DFT results

When Cr2FeP3 (P21/c, No. 14) is calculated with DFT (r2SCAN), the modulus of elasticity in shear is 112 GPa and the Young's modulus is 268 GPa.

Experimentally, Bi2Se3 (rhombohedral, R-3m) has a Young's modulus of 58.6 GPa (298 K, 360 nm polycrystalline (001)-oriented film on sapphire, nanoindentation). When rhombohedral Bi2Se3 (R-3m) is calculated with r2SCAN+rVV10, the modulus of elasticity in shear is 20 GPa and the Young's modulus is 51 GPa.

We ran r2SCAN+rVV10 on CdBr2Cl3 (P-1, No. 2) and found that its modulus of elasticity in shear is 8 GPa and its Young's modulus is 20 GPa.

When Pt2NiGa (I4/mmm, No. 139) is calculated with DFT (r2SCAN), the modulus of elasticity in shear is 76.3 GPa and the Young's modulus is 205 GPa.